Simulation summary

Formula & Space group & Theory & Result \\
\hline
Heusler GdAg$_2$In & - & r2SCAN & density 9.47 g cm⁻³; E$_{hull}$ (compound itself excluded from the hull) -17 meV per atom; cohesive energy per atom 3.42 eV/atom; density of states at the Fermi energy 0.33 per eV per atom \\
RbK2Ba3P3 & Amm2 & r2SCAN+rVV10 & density 3.74 g cm⁻³; E$_{hull}$ (compound itself excluded from the hull) 79 meV per atom; cohesive energy per atom 3.04 eV/atom \\